Computed values

SrAl2Ge2O8 (space group No. 147), electrons in the conduction band | HSE06 + SOC | Seebeck coefficient at 900 K and a carrier concentration of 1e+18 cm⁻³ -532 μV/K | Seebeck coefficient at 900 K and a carrier concentration of 1e+19 cm⁻³ -335 μV/K | Seebeck coefficient at 900 K and a carrier concentration of 1e+20 cm⁻³ -154 μV/K
V7Si (space group No. 139) | r²SCAN | ρa(300 K) 76 μΩ·cm | ρc(300 K) 110 μΩ·cm
Sr4SnSe5 (space group No. 79) | r²SCAN and r²SCAN+rVV10 | static dielectric constant ε0 18.6
PbFCl-type NdSeF | r²SCAN + SOC | undoped Seebeck coefficient at 600 K -174 μV/K | undoped Seebeck coefficient at 900 K -197 μV/K
1T-PtS2 (space group P-3m1) | r²SCAN+rVV10 | average linear thermal expansion coefficient at 100 K 7.2 ppm/°C | average linear thermal expansion coefficient at 200 K 9.9 ppm/°C | average linear thermal expansion coefficient at 300 K 11.0 ppm/°C | average linear thermal expansion coefficient at 400 K 11.4 ppm/°C | average linear thermal expansion coefficient at 500 K 11.6 ppm/°C; vs measured: linear thermal expansion coefficient = 37 10⁻⁶/K (Cd(OH)2 type, powder, along c, 293 to 523 K, high-temperature X-ray diffraction)
Mg4TeSe3 (space group R3m), at 300 K | r²SCAN+rVV10 | lattice thermal conductivity (κl) along [100] 13 W/mK | κL along b 13 W/mK | lattice thermal conductivity along the c axis 8.4 W/mK
BaPt5 (space group No. 191) | r²SCAN | phonon energy at which the cumulative resistivity at 77 K reaches 50% of its total 9.9 meV
Pd3In (space group No. 221) | r²SCAN | average on-site IFC (Pd) 112 N/m | average on-site IFC (In) 112 N/m